1. the gas-phase insertion ZrCl4 + SiHCl → Zr(SiHCl2)Cl3: ωB97X-D3(BJ) Zr-Cl distance (reacting bond in the first reactant) 2.31 Å, Zr-Cl Mayer bond order (reacting bond in the first reactant) 1.12, Hirshfeld charge on the Zr in the first reactant 0.63 e
2. an intermediate of the gas-phase ligand exchange ZrCl4 + Al(N(CH3)2)3 → Zr(N(CH3)2)Cl3 + Al(N(CH3)2)2Cl, singlet, with both the old and the new bonds: ωB97X-D3(BJ) Zr-Cl distance (bond that the reaction breaks) 2.70 Å, Zr-Cl Mayer bond order (bond that the reaction breaks) 0.43, Al-N distance (bond that the reaction breaks) 1.89 Å, Al-N Mayer bond order (bond that the reaction breaks) 0.69, Zr-N distance (bond that the reaction forms) 2.37 Å, Zr-N Mayer bond order (bond that the reaction forms) 0.47
3. formation of Zr(N(CH₃)₂)Cl₃ and Al(N(CH₃)₂)2Cl from ZrCl₄ and Al(N(CH₃)₂)3 via gas-phase ligand exchange: ωB97X-D3(BJ) Zr-Cl distance (reacting bond in the first reactant) 2.31 Å, Zr-Cl Mayer bond order (reacting bond in the first reactant) 1.12, Hirshfeld charge on the Zr in the first reactant 0.63 e, Al-N distance (reacting bond in the second reactant) 1.78 Å, Al-N Mayer bond order (reacting bond in the second reactant) 1.11, Hirshfeld charge on the Al in the second reactant 0.58 e